compound; system; functional; remark; total electron-impact ionization cross section at 15 eV [Å²]; total electron-impact ionization cross section at 20 eV [Å²]; total electron-impact ionization cross section at 30 eV [Å²]; total electron-impact ionization cross section at 50 eV [Å²]; total electron-impact ionization cross section at 70 eV [Å²]; total electron-impact ionization cross section at 100 eV [Å²]
gaseous C5F10O; name: perfluoro(3-methyl-2-butanone); binary-encounter-Bethe (BEB) theory on G0W0 levels//ωB97X-D3(BJ); not checked against measurements; 0.173; 1.90; 7.58; 14.6; 17.8; 19.4
gaseous MnF4; name: manganese tetrafluoride; binary-encounter-Bethe (BEB) theory on G0W0 levels//ωB97X-D3(BJ); not checked against measurements; 0.0393; 1.03; 3.39; 6.00; 7.18; 7.84
gaseous CdF2; name: cadmium difluoride; binary-encounter-Bethe (BEB) theory on G0W0 levels//ωB97X-D3(BJ); not checked against measurements; 0.274; 1.30; 3.37; 5.56; 6.45; 6.87
gaseous MoMeF5; name: pentafluoro(methyl)molybdenum; binary-encounter-Bethe (BEB) theory on G0W0 levels//ωB97X-D3(BJ); not checked against measurements; 0.229; 2.22; 6.24; 10.4; 12.2; 12.9